Calculated properties

Within LDA+U+SOC, neodymium tritelluride (space group Cmcm, no. 63) is found to have a D(E) averaged from about 0.2 eV below to about 0.2 eV above EF of 0.313 states/eV per atom, a largest on-site spin moment of 2.815 μ_B and a maximum on-site orbital magnetic moment (absolute value) of 1.960 μ_B.
Within r2SCAN meta-GGA, an In dopant on a Mo site (In_Mo) in gamma-molybdenum monocarbide (1 in every 18 substituted) is found to have a D(E) averaged from about 0.4 eV below to about 0.4 eV above EF of 0.275 states/eV per atom.
A neutral C interstitial in SrNiCu2 (space group R3m) (32-atom cell) was studied in BEEF-vdW, where its D(E) averaged from about 0.4 eV below to about 0.4 eV above EF equals 0.518 states/eV per atom.
A (11-20) slab of IrB3 (space group P-6m2, no. 187) (4.4 Å thick film) was studied in GGA-PBEsol, where its calculated band-gap energy equals 0.00 eV.
Within DFT-LDA, VMo2 (space group Cmcm, no. 63) is found to have a calculated band-gap energy of 0.00 eV.
Within HSE06 hybrid DFT, Cs2CaCl2IBr (space group Cmcm, no. 63) is found to have a nearest-neighbor distance averaged over Br atoms of 2.876 angstrom.
Within DD-r²SCANH, Mg2Cd2ZnS5 (space group Imm2, no. 44) is found to have a calculated largest energy gap near the Fermi level of 3.682 eV and a calculated occupied-unoccupied gap of 3.682 eV.
Na10CuAgAs4 (space group P2/m, no. 10) was studied in WC, where its CBM effective mass equals 0.13 m_e.